DFT results

crystal & space group & case & functional & remark & result \\
\hline
Ti₃Mn₈Ga & P3m1, No. 156 & Hf_Ti defect (next to 12 Mn and 4 Ti), 1 in every 9 substituted & PBEsol & - & density of states within about 0.4 eV of the Fermi level 1.125 states/eV per atom \\
Nb₄W₂RuCu & R-3m, No. 166 & Ta_W defect, 1 in every 8 substituted & r2SCAN+SOC & - & density of states within about 0.4 eV of the Fermi level 0.560 states/eV per atom \\
NbCo2Cu & Fm-3m & neutral Co-on-Nb antisite, 32-atom cell & PBEsol & - & density of states within about 0.4 eV of the Fermi level 0.786 states/eV per atom; spin polarisation near the Fermi level -16.68 %; net spin moment of the cell 3.931 μB; largest spin moment on one atom 1.887 μB \\
SrMg₄AgZn₂ & R-3m, No. 166 & Mgᵢ⁰ defect, supercell size: 32 atoms & r2SCAN & doubtful & density of states within about 0.4 eV of the Fermi level 0.399 states/eV per atom \\
La2CoCuC & P4/mmm & - & HSE06 & - & density of states within about 0.4 eV of the Fermi level 0.407 states/eV per atom \\
RhPt₂Cu₄Ni & I4/mmm, No. 139 & - & HISS & - & density of states within about 0.4 eV of the Fermi level 0.540 states/eV per atom \\
LaMn₂BSi₂ & P4/mmm, No. 123 & C_B defect, 1 in every 4 substituted & HSE06 & - & density of states within about 0.4 eV of the Fermi level 0.255 states/eV per atom \\
Rh₈Pt₃ & C2/m, No. 12 & V_Rh⁰ defect (site 2 of 4), supercell size: 33 atoms & PBEsol & - & density of states within about 0.4 eV of the Fermi level 1.448 states/eV per atom \\